compound; space group; system; functional; remark; result
W2C; Pnma; -; r2SCAN; -; atomic volume 12.5 Å^3/atom
Ba2Ru3O8; C2/m; -; optB88-vdW; doubtful: it includes the strain energy of another functional's geometry; formation energy per atom -1.86 eV atom⁻¹
Al4CO4; Cmc2_1; strained +4.5% in shear between [010] and [100]; HSE06; -; "calculated smallest direct gap 5.256 eV; median energy of optical excitations 10.88 eV; strain-induced change in total energy 5.387 meV per atom; τ 3.009 GPa"
HoCo3B2; P6/mmm; -; PBEsol; doubtful; "N(E) within ~0.2 eV of E_F 1.380 states/eV per atom; degree of spin polarisation around E_F -64.73 %"